We ran M11-L on AlPSe (P21/m) and found that its hole mass (harmonic mean over directions) is 1.073 m_e.

We ran rSCAN on silicon (C2/m) (under biaxial strain of +2.4% in the (010) plane) and found that its hole mass (harmonic mean over directions) is 0.245 m_e. Experiment gives unstrained Si (phase not stated) a hole mass of 0.16 m_e (lowest hole mass).

We ran TPSS on Al6Si5 (R-3c) (+2% [0001] uniaxial strain) and found that its hole mass (harmonic mean over directions) is 0.358 m_e, its energy relative to the unstrained cell is 3.534 meV/atom and its uniaxial stress, positive in tension is 2.963 GPa.

We ran r²SCAN on In2Zn5S8 (I-4m2) and found that its hole mass (harmonic mean over directions) is 0.580 m_e.